NaC9H7O7 in P-1, No. 2 by r2SCAN+D3(BJ) (remark: doubtful) -> effective mass of electrons 8.58 mₑ
Au2I4KTl in I222, No. 23 by GGA-PBEsol (remark: doubtful: two programs disagree under PBEsol) -> hole eff. mass (directional harmonic avg.) 2.245 mₑ
BrCl2Li2Rb in Immm, No. 71, -0.8% uniaxial strain along [010] by GGA-PBEsol -> calculated smallest direct gap 4.863 eV
MoNi3Si5 in P3m1, No. 156 by OFR2 -> density of states within about 0.2 eV of the Fermi energy 0.374 states/eV per atom